{"formula": "YSe(100) (Fm-3m) with a Pt3Te4(0001) (R-3m) overlayer", "xc": "r²SCAN+rVV10", "work of interfacial separation [J m-2]": 1.19, "shortest film–substrate distance [Å]": 3.05, "work function difference (film minus the substrate) [eV]": 2.02}
{"formula": "SrZrO3(100) (Pm-3m) with a HgCdTe2(001) (P-4m2) [zincblende (100)] overlayer", "xc": "r²SCAN+rVV10", "work of interfacial separation [J m-2]": 0.503, "shortest film–substrate distance [Å]": 2.32, "dipole-induced potential shift at the interface [eV]": 1.41}